| Crystal | Symmetry | System | Method | Remark | Result |
|---|---|---|---|---|---|
| Mo2PS2 | R-3m, #166 | at a pressure of 6 GPa | DFT-PBE | - | DOS near EF (about ±0.2 eV) 0.641 states/eV per atom |
| palladium dioxide | P42/mnm, #136 | at a pressure of 2 GPa | DFT-PBEsol | - | DOS near EF (about ±0.2 eV) 0.851 states/eV per atom |
| TaOsHgZn | P4mm | at 8 GPa | DFT-PBE | - | DOS near EF (about ±0.2 eV) 0.497 states/eV per atom; ⟨vF⟩ 4.538 10⁵ m/s |
| In | Im-3m | - | DFT-PBEsol | - | DOS near EF (about ±0.2 eV) 0.452 states/eV per atom; ⟨vF⟩ 15.26 10⁵ m/s; elastic stiffness coefficient c11 43.02 GPa; elastic stiffness coefficient c12 44.87 GPa; elastic stiffness coefficient c44 11.48 GPa |
| CoNiGeSi | P4mm | - | RPBE | doubtful | DOS near EF (about ±0.2 eV) 0.493 states/eV per atom |
| MoPt2 | Immm, #71 | [001]–[010] shear strain: +1.5% | DFT-PBE | - | DOS near EF (about ±0.2 eV) 0.595 states/eV per atom; ⟨vF⟩ 5.423 10⁵ m/s |
| In4PBi3 | Amm2, #38 | under uniaxial strain of +0.5% in the [010] direction | DFT (LDA) | - | DOS near EF (about ±0.2 eV) 0.450 states/eV per atom; E_strained − E_unstrained 0.021 meV per atom; tension-positive uniaxial stress 0.069 GPa |
| PbAl4 | R-3m, #166 | - | PBE+D3(BJ) | - | DOS near EF (about ±0.2 eV) 0.427 states/eV per atom |
| HgBi3 | Pm-3m, #221 | - | PBE+SOC | - | DOS near EF (about ±0.2 eV) 0.814 states/eV per atom |
| ScNbMo2Fe2 | Imm2, #44 | under uniaxial strain of -0.5% in the [010] direction | DFT-PBE | - | DOS near EF (about ±0.2 eV) 1.082 states/eV per atom; E_strained − E_unstrained 0.341 meV per atom; tension-positive uniaxial stress -1.035 GPa |
| MnVO4 | Cmmm, #65 | +2% biaxial strain in (001), no Poisson relaxation | DFT-PBE | - | DOS near EF (about ±0.2 eV) 0.419 states/eV per atom; spin polarization ratio near the Fermi energy 31.44 %; largest on-site spin moment 2.939 μ_B; E_strained − E_unstrained 9.242 meV per atom; average in-plane stress (tensile positive) 7.647 GPa |
| BaCaV2O6 | P4/mmm, #123 | FM | DFT-PBE | - | DOS near EF (about ±0.2 eV) 0.343 states/eV per atom; spin polarization ratio near the Fermi energy 10.65 % |
| MnP-type platinum monogermanide | - | [001]–[010] shear strain: +2.25% | DFT (LDA) | - | DOS near EF (about ±0.2 eV) 0.251 states/eV per atom; E_strained − E_unstrained 1.990 meV per atom; shear stress component 1.757 GPa |
| CaBe2Ge2-type LaNi2As2 | - | (001) in-plane biaxial strain of -1.2% | DFT-PBE | - | DOS near EF (about ±0.2 eV) 0.462 states/eV per atom; E_strained − E_unstrained 2.651 meV per atom; average in-plane stress (tensile positive) -1.959 GPa |
| Hf4TaC5 | R-3m, #166 | (10-10) in-plane biaxial strain of -1% | DFT-PBEsol | - | DOS near EF (about ±0.2 eV) 0.212 states/eV per atom; E_strained − E_unstrained 4.697 meV per atom; average in-plane stress (tensile positive) -6.301 GPa |
| Be3Cu | C2/m, #12 | (010) in-plane biaxial strain of -3% | DFT-PBE | - | DOS near EF (about ±0.2 eV) 0.150 states/eV per atom |